Calculated properties

compound & symmetry & system & observed & theory & result \\
\hline
TiZr2Se3Te3 & P3m1, no. 156 & at 3 GPa & - & HSE06+D3(BJ) & computed band gap 0.0 eV \\
Sc3Ru2Pt & P4/mmm & - & - & r²SCAN & density of states within about 0.2 eV of the Fermi level 0.421 states/eV per atom \\
wurtzite cadmium sulphide & P6_3mc, no. 186 & - & band gap 2.45 eV (wurtzite, direct) & HSE06 & computed smallest direct gap 2.197 eV \\
Gd3O & P6322 & - & - & optPBE-vdW & volume 24 Å³/atom \\